Computed values

ZrTiB2 (P21/c), on the lattice of TiVB2 by r²SCAN => ⟨dNN⟩ 1.995 Å, ⟨dNN⟩ (Zr site, 7-fold coordination) 2.345 Å
S8 Sn1 V1 W2 (#44), (010)-plane biaxial strain: -2.25%, cell clamped out of plane by r2SCAN+D3(BJ) => ⟨dNN⟩ 2.401 Å, minimum first-shell distance around S 2.359 Å, d_max from S to its first coordination shell 2.509 Å